{"formula": "2H-MoS2 (P63/mmc) with F on 2.08% of the S sites (7.7×10²⁰ cm⁻³)", "case": "bulk layered crystal, periodic array of neutral dopants, at the undoped r2SCAN+rVV10 lattice, site symmetry m, no spin-orbit coupling", "xc": "TASK on r2SCAN+rVV10 geometries", "remark": "not checked against measurements; another form is close in energy, and other methods may prefer it", "energy of the conduction valley at K relative to the valley between Γ and K (undoped host) [eV]": -0.071, "change on doping in the energy of the conduction valley at K relative to the valley between Γ and K [eV]": -0.039}